With PBEsol on r2SCAN+rVV10 geometries, we obtain for perovskite BaTiO3 with 3 Nd for Ba and 3 Al for Ti in 8 formula units (one quasi-random cell, stress-free, space group P1, pseudocubic axes a ≤ b ≤ c) (remark: not checked against measurements) an average BEC of Ba along a of 2.90 e, a mean Ba BEC along b of 2.85 e, an average c-axis Born charge of barium of 2.86 e, an average BEC of Nd along a of 4.04 e, a mean Nd BEC along b of 4.29 e and an average c-axis Born charge of neodymium of 4.31 e.